Calculated properties

K2AgCu3F12 [Cm, #8]; r2SCAN meta-GGA; formation energy per atom -2.0 eV/atom
Tl4Pd3Cl10 [I-42d, #122]; r2SCAN+rVV10; formation energy per atom -1.0 eV/atom
Sc3CuZn [Cmcm]; r2SCAN meta-GGA; formation energy per atom -0.2 eV/atom
LiInSnF6 [P-31c]; r2SCAN meta-GGA; formation energy per atom -2.7 eV/atom
Ag3HgBr2F6 [C2/m, #12]; r2SCAN meta-GGA; formation energy per atom -1.1 eV/atom
Hf2GaBi3 [P-4m2, #115]; r2SCAN meta-GGA; formation energy per atom -0.2 eV/atom
RaCrS2 [P4/nmm]; r2SCAN+rVV10; formation energy per atom -1.6 eV/atom
Ti2ZnGa [Fm-3m, #225]; r2SCAN meta-GGA; formation energy per atom -0.3 eV/atom
Ba2La4As3O2 [I4/mmm, #139]; r2SCAN+rVV10; formation energy per atom -2.1 eV/atom
BaCaTiF7 [P21/c, #14]; r2SCAN+U; formation energy per atom -4.0 eV/atom
Cr5O8 [C2/m, #12]; r2SCAN+U; formation energy per atom -2.2 eV/atom
Mg5Al2Sb6 [Pbam, #55]; r2SCAN+rVV10; formation energy per atom -0.3 eV/atom
Ba2PdPoO6 [Fm-3m, #225]; r2SCAN meta-GGA; formation energy per atom -1.8 eV/atom
ZnC4N2H4I2 [P21/m, #11]; r2SCAN+rVV10; formation energy per atom -0.2 eV/atom
K3Hg4 [Immm, #71]; r2SCAN meta-GGA; formation energy per atom -0.3 eV/atom
K2ZrW3O12 [R-3m, #166]; r2SCAN meta-GGA; formation energy per atom -2.6 eV/atom